We ran PBE on Ag substituting for Au (next to 2 Au, 3 In and 4 Sn) in Au4In3Sn in Pmm2 (25% Ag) and found that its density of states within about 0.4 eV of the Fermi energy is 0.347 states/eV per atom.